Formula  Space group  Theory  C_abs/V of a small sphere in water (400–700 nm) [μm²/μm³]  C_abs/V of a small sphere in water (700–1350 nm) [μm²/μm³]
ZrV6P4  P-6m2  r2SCAN  13  4.3
BaCaAuTe3  Cmcm  r²SCAN+rVV10  3.3  13
L21 Rh2MnSn  -  r2SCAN  16  7.8
La6NiRuIn2  R-3  r2SCAN  18  5.3